Simulation summary

Formula	Space group	System	Theory	Result
InMnO₃ (indium manganese oxide)	P6₃/mmc, #194	lattice parameters set to InCoO₃ values	DFT-PBE	magnetization M 0.74 Bohr magnetons per atom
SrCaZr2O6	I-42m	-	DFT (LDA)	calculated smallest direct gap 3.671 eV
dhcp Al	P63/mmc	+3% biaxial strain in the (0001) plane	DFT (r2SCAN)	electronic density of states near the Fermi level (within about 0.2 eV) 0.377 states/eV per atom; average band velocity magnitude at EF 13.56 10⁵ m/s; strain-induced change in total energy 14.43 meV/atom; mean in-plane stress σ∥ (positive = tensile) 3.891 GPa
wurtzite MgTe	-	+4.5% equibiaxial strain in (101̄0), other strain components zero	RPBE	strain-induced change in total energy 28.61 meV/atom; mean in-plane stress σ∥ (positive = tensile) 2.725 GPa
Pb₂CaFeO₄ (lead calcium iron oxide)	Pmmm, #47	-	DFT-PBEsol	magnetization M 0.41 Bohr magnetons per atom
PbSe (lead selenide)	-	nanosheet, ε_biax = +1.2% in plane	optB88-vdW	electron effective mass 0.13 m₀
ordered Ga₀.₅Al₀.₅P	P4̄m2, #115	-	rSCAN	average volume per atom 20.5 Å³ per atom
AlNbC₂ (aluminum niobium carbide)	P3m1, #156	-	DFT-PBEsol	electronic density of states near the Fermi level (within about 0.2 eV) 0.160 states/eV per atom